Simulation summary

When N at the Σ7 (321)[-111] symmetric tilt grain boundary in bcc Mo (interstitial, 1.08 solute atoms per nm²) is calculated with r²SCAN, the minimum N-Mo internuclear distance is 2.05 angstrom, the q$_{Bader}$(N solute) is -1.56 e and the additional expansion perpendicular to the boundary plane vs. the clean boundary is 0.05 angstrom.